Calculated properties

[r2SCAN ΔSCF] amorphous ternary oxide containing indium and gallium in a mole ratio of 1 to 1, O atom (of a hydroxyl; neighbours Ga at 2.15 Å (which has 5 O), In at 2.16 Å (5 O), In at 2.35 Å (6 O); H at 0.979 Å; 0.98 Å from the defect) at interstitial H (charge +1; as a hydroxyl; nearest metals Ga at 2.5 Å, In at 2.6 Å, In at 2.9 Å, Ga at 3.1 Å and Ga at 3.2 Å) (remark: a learned potential made the glass; without the cell's charged background, about 0.2 eV higher per unit of positive charge): O 1s core-level binding energy shift relative to the O average in the defect-free film = 1.35 eV
[RPBE ΔSCF on r2SCAN+rVV10 geometries] Ru(0001)-(2×2) with 0.25 ML of O in hcp sites, O atom (bonded to C and Hf, and to Ru of the surface) of intact adsorbed Hf(MeCp)2Me(OMe), areal coverage of 0.57 per square nanometer (remark: not checked against measurements; at best metastable, as a reacted form is lower): core-level O 1s binding-energy shift (relative to O bonded to C and Hf in gaseous Hf(MeCp)2Me(OMe), after adding the adsorbate-free surface's work function) = -0.64 eV
[HSE06 ΔSCF on r2SCAN+rVV10 geometries] (101) face of alpha-cristobalite SiO2 carrying 4.9 hydroxyls per square nanometre as single silanols, O atom (in a molecule with no bond to the surface; bonded to H and C; accepting 2 H bonds from O, donating an H bond to O) of intact adsorbed tBuOH, areal coverage of 0.61 per square nanometer (remark: not checked against measurements): core-level O 1s binding-energy shift (relative to O bonded to H and C in gaseous tBuOH) = 0.17 eV
[PBEsol ΔSCF on r2SCAN geometries] ZnO, Na replacing Zn complexed with Li in an interstitial position (Na_Zn–Li_i), charge 0, atom: O with 1 Li at 1.87 Å, 3 Zn at 1.97 to 1.99 Å and 1 Na at 2.25 Å, 1.9 Å from the defect (remark: such values missed their lab check): ΔBE(O 1s) vs. defect-free bulk = -0.28 eV
[HSE06 ΔSCF on r2SCAN+rVV10 geometries] hydroxylated hexagonal La2O3(0001) (10.0 OH/nm²), surface O atom (bonded to H and 2 La, and to Al of the adsorbate; donating an H bond to O; 0.2 Å above the adsorbate-free surface's top heavy atom) beside the adsorbed product of the step O-H* + AlMe2Cl → O-AlMeCl* + CH4, areal coverage of 0.83 per square nanometer (remark: its lab check passed, but had no case like this; one of several forms of this termination; the surface is metastable, as it has a lower form; the substrate's O line converged slowly; the product may have lower forms; a little less sure, as it converged slowly): O 1s binding energy shift relative to the substrate peak = 3.16 eV
[r2SCAN ΔSCF] a-In–Ga–Zn–O with cation ratio In:Ga:Zn = 4:1:1, O atom (of a hydroxyl; neighbours In at 2.28 Å (which has 6 O), In at 2.41 Å (6 O), In at 2.48 Å (6 O); H at 0.965 Å; 0.97 Å from the defect) at interstitial H (charge +1; as a hydroxyl; nearest metals In at 2.7 Å, Zn at 2.7 Å, Zn at 2.8 Å, In at 2.8 Å and In at 2.9 Å) (remark: a learned potential made the glass; without the cell's charged background, about 0.2 eV higher per unit of positive charge): O 1s core-level binding energy shift relative to the O average in the defect-free film = 1.62 eV
[HSE06 ΔSCF] SiO2 on (110) silicon, added O atom (bonded to 2 Si at 1.61 to 1.62 Å with an angle of 160°; 7.9 Å into the Si from the interface) at interstitial O (charge 0; 7.9 Å into the Si from the interface) in a stack (remark: atoms' shifts narrowly missed their lab check; one small model of the interface; includes this model's interface dipole): O 1s BE shift (reference: mean peak position inside the amorphous SiO2, defect absent) = -1.70 eV
[PBEsol ΔSCF on r2SCAN+rVV10 geometries] chlorinated monoclinic HfO2 (-111), terminal Cl density 2.3 nm⁻², bridging Cl density 6.9 nm⁻², O atom (bonded to H and C; donating an H bond to Cl) of intact adsorbed HCOOH, areal coverage of 0.76 per square nanometer (remark: not checked against measurements): O 1s binding energy shift relative to O bonded to H and C in gas-phase HCOOH = -0.73 eV